First-principles data

compound & case & method & remark & result \\
\hline
gaseous AlH(OMe) & name: hydrido(methoxo)aluminium & B2GP-PLYP-D3(BJ)//ωB97X-D3(BJ) & not checked against measurements & first vertical ionization energy 7.68 eV; adiabatic ionization potential 6.77 eV; vertical electron affinity 0.66 eV; adiabatic electron affinity 1.01 eV; E(neutral) − E(anion) at the anion's equilibrium geometry 1.36 eV \\
gaseous SiMeBr3 & name: tribromo(methyl)silane & ωB97M-V//ωB97X-D3(BJ) & not checked against measurements & first vertical ionization energy 10.55 eV; adiabatic ionization potential 10.03 eV; adiabatic electron affinity 0.73 eV; E(neutral) − E(anion) at the anion's equilibrium geometry 2.55 eV \\
gaseous MgH & name: magnesium monohydride & CCSD(T)//ωB97X-D3(BJ) & not checked against measurements & first vertical ionization energy 6.93 eV; adiabatic ionization potential 6.92 eV; vertical electron affinity 0.80 eV; adiabatic electron affinity 0.87 eV; E(neutral) − E(anion) at the anion's equilibrium geometry 0.91 eV \\
gaseous BMe2(AsH3) & name: (arsine)dimethylboron & r²SCAN-D4//ωB97X-D3(BJ) & not checked against measurements; the neutral has a lower form & first vertical ionization energy 5.99 eV; adiabatic ionization potential 5.54 eV; EA_ad (rearranged anion structure) 3.22 eV \\
gaseous HfO(OH) & name: hydroxooxohafnium & PBE0-D3(BJ)//ωB97X-D3(BJ) & not checked against measurements & first vertical ionization energy 7.45 eV; adiabatic ionization potential 7.31 eV; vertical electron affinity 1.40 eV; adiabatic electron affinity 1.41 eV; E(neutral) − E(anion) at the anion's equilibrium geometry 1.51 eV \\
gaseous Ru(CO)2(PH3) & name: dicarbonyl(phosphine)ruthenium & ωB97M-V//ωB97X-D3(BJ) & not checked against measurements & first vertical ionization energy 6.81 eV; vertical electron affinity 0.83 eV; adiabatic electron affinity 1.09 eV; E(neutral) − E(anion) at the anion's equilibrium geometry 1.60 eV \\
gaseous Mo(SiH3)F5 & name: pentafluoro(silyl)molybdenum & B2GP-PLYP-D3(BJ)//ωB97X-D3(BJ) & not checked against measurements & first vertical ionization energy 10.58 eV; adiabatic ionization energy (rearranged cation) 6.70 eV; vertical electron affinity 2.75 eV; adiabatic electron affinity 3.55 eV; E(neutral) − E(anion) at the anion's equilibrium geometry 4.17 eV \\
gaseous PH2(OH) & name: hydroxyphosphine & ωB97M-V//ωB97X-D3(BJ) & not checked against measurements & first vertical ionization energy 9.99 eV; adiabatic ionization potential 9.18 eV \\